{"formula": "monoclinic HfO2", "case": "Tc incorporated on the Hf sublattice, net spin 2 μB at charge +1 and 3 μB at charge 0", "xc": "HISS", "mass-weighted lattice relaxation ΔQ between the +1 and 0 charge states [amu^½ Å]": 3.59, "largest atom displacement on changing charge state, +1/0 [Å]": 0.38}